{"compound": "tetragonal CaGaAlSe4", "space_group": "No. 125", "method": "r2SCAN+rVV10 and r2SCAN", "ν of the strongest IR band [cm-1]": 326, "highest infrared intensity among the vibrational modes [km/mol]": 605, "total IR intensity [km/mol]": 2199, "maximum polar-mode LO frequency ω_LO [cm-1]": 421}
{"compound": "CsSb(PO4)2", "space_group": "P-3", "method": "DFT (r2SCAN)", "ν of the strongest IR band [cm-1]": 963, "highest infrared intensity among the vibrational modes [km/mol]": 4319, "total IR intensity [km/mol]": 8307, "maximum polar-mode LO frequency ω_LO [cm-1]": 1281}
{"compound": "Na2TiCl4", "space_group": "Pbam", "method": "r2SCAN+U and HSE06", "ν of the strongest IR band [cm-1]": 244, "highest infrared intensity among the vibrational modes [km/mol]": 179, "total IR intensity [km/mol]": 933, "maximum polar-mode LO frequency ω_LO [cm-1]": 306}
{"compound": "orthorhombic Rb3NbS4", "space_group": "No. 62", "method": "r2SCAN+rVV10 and r2SCAN", "ν of the strongest IR band [cm-1]": 439, "highest infrared intensity among the vibrational modes [km/mol]": 454, "total IR intensity [km/mol]": 1583, "maximum polar-mode LO frequency ω_LO [cm-1]": 467}
{"compound": "monoclinic Sr2YAg5S6", "space_group": "No. 12", "method": "DFT (r2SCAN)", "ν of the strongest IR band [cm-1]": 178, "highest infrared intensity among the vibrational modes [km/mol]": 1023, "total IR intensity [km/mol]": 4299, "maximum polar-mode LO frequency ω_LO [cm-1]": 341}
{"compound": "SrHfSi2O7", "space_group": "C2", "method": "DFT (r2SCAN)", "ν of the strongest IR band [cm-1]": 939, "highest infrared intensity among the vibrational modes [km/mol]": 2235, "total IR intensity [km/mol]": 9903, "maximum polar-mode LO frequency ω_LO [cm-1]": 1088}
{"compound": "orthorhombic Cs2VO(P2O7)", "space_group": "No. 62", "method": "r2SCAN+U and HSE06", "ν of the strongest IR band [cm-1]": 1209, "highest infrared intensity among the vibrational modes [km/mol]": 1236, "total IR intensity [km/mol]": 8614, "maximum polar-mode LO frequency ω_LO [cm-1]": 1259}
{"compound": "VSF3", "space_group": "P21/c", "method": "r2SCAN+U and HSE06", "ν of the strongest IR band [cm-1]": 544, "highest infrared intensity among the vibrational modes [km/mol]": 507, "total IR intensity [km/mol]": 2108, "maximum polar-mode LO frequency ω_LO [cm-1]": 687}
{"compound": "β-Cu2P2O7", "method": "r2SCAN and HSE06", "ν of the strongest IR band [cm-1]": 1042, "highest infrared intensity among the vibrational modes [km/mol]": 2333, "total IR intensity [km/mol]": 8958, "maximum polar-mode LO frequency ω_LO [cm-1]": 1254}
{"compound": "anticotunnite Na2S", "method": "DFT (r2SCAN)", "ν of the strongest IR band [cm-1]": 184, "highest infrared intensity among the vibrational modes [km/mol]": 124, "total IR intensity [km/mol]": 635, "maximum polar-mode LO frequency ω_LO [cm-1]": 316}
{"compound": "tetragonal Ag5(PO4)Se", "space_group": "No. 129", "method": "DFT (r2SCAN)", "ν of the strongest IR band [cm-1]": 970, "highest infrared intensity among the vibrational modes [km/mol]": 2049, "total IR intensity [km/mol]": 5026, "maximum polar-mode LO frequency ω_LO [cm-1]": 1029}
{"compound": "monoclinic ZrGe2O6", "space_group": "No. 15", "method": "DFT (r2SCAN)", "ν of the strongest IR band [cm-1]": 674, "highest infrared intensity among the vibrational modes [km/mol]": 1476, "total IR intensity [km/mol]": 7785, "maximum polar-mode LO frequency ω_LO [cm-1]": 990}
{"compound": "wurtzite GeSi", "space_group": "P63mc", "method": "DFT (r2SCAN)", "ν of the strongest IR band [cm-1]": 412, "highest infrared intensity among the vibrational modes [km/mol]": 2.44, "total IR intensity [km/mol]": 3.90, "maximum polar-mode LO frequency ω_LO [cm-1]": 412}
{"compound": "orthorhombic SrCa2WN4", "space_group": "No. 31", "method": "DFT (r2SCAN)", "ν of the strongest IR band [cm-1]": 682, "highest infrared intensity among the vibrational modes [km/mol]": 2069, "total IR intensity [km/mol]": 7663, "maximum polar-mode LO frequency ω_LO [cm-1]": 894}
{"compound": "monoclinic KBiW2O8", "space_group": "No. 15", "method": "DFT (r2SCAN)", "ν of the strongest IR band [cm-1]": 741, "highest infrared intensity among the vibrational modes [km/mol]": 3037, "total IR intensity [km/mol]": 15008, "maximum polar-mode LO frequency ω_LO [cm-1]": 935}
{"compound": "rhombohedral CoSnO3", "space_group": "No. 161", "method": "r2SCAN+U and PBEsol+U", "ν of the strongest IR band [cm-1]": 402, "highest infrared intensity among the vibrational modes [km/mol]": 1244, "total IR intensity [km/mol]": 3350, "maximum polar-mode LO frequency ω_LO [cm-1]": 682}